* PdPb2 [I4/mcm], (101) surface, 6.8 Å film: PBE mean distance to the nearest neighbour 2.846 Å, distance between the film's outermost nuclei 5.003 Å, shortest distance between two atoms 2.798 Å
* L12 Pd3Pt: PET-OMAD-S (machine-learned potential) bulk modulus 220 GPa
* trigonal molybdenum niobium arsenide MoNbAs2(10-10) surface [P-3m1], 5.8 Å slab: PBEsol surface energy 1.47 J/m2
* orthorhombic Cu-In compound CuIn4 [Ccce]: PBEsol density of states within about 0.2 eV of the Fermi level 0.354 states/eV per atom
* orthorhombic lead tin oxide Pb3SnO4 [Pmm2], nanosheet, layer number N = 1: LDA (remark: doubtful) ionization energy 5.12 eV
* gallium aluminum phosphide Ga2AlP3, (010)-oriented film, t_film ≈ 12 Å, surface ∥ parent {110}_cubic: PBE theoretical smallest direct gap 1.776 eV
* orthorhombic tantalum titanium silicide TaTiSi2(010) surface [Cmmm], 11.1 Å slab: PBE density of states within about 0.2 eV of the Fermi level 0.581 states/eV per atom
* monoclinic SnSi3CGe3(010) surface [Cm], 7.6 Å slab: PBEsol work function 4.01 eV
* TiO2-II(010) surface, 8.2 Å slab: PBEsol surface energy 1.00 J/m2; vs experiment: TiO2 (rutile, P42/mnm): mean surface energy = 2.2 J/m² (surface enthalpy)
* tetragonal La2Y2ScAl3O12 [P-4]: MACE-MPA-0+D3(BJ) (machine-learned potential) highest zone-centre vibration of the computed cell 774.6 cm⁻¹
* CdZnO2 [P3m1], Cu substituting for Zn, under -2.4% of biaxial strain in the (0001) plane (on the ordered crystal's own axes), 1 in 9: PET-OMat-S+D3(BJ) (machine-learned potential) substitution energy 2.65 eV
* hexagonal gallium sulfide GaS [P-6m2], nanosheet, number of layers: 4: MACE-MPA-0+D3(BJ) (machine-learned potential) cleavage energy 0.33 J/m2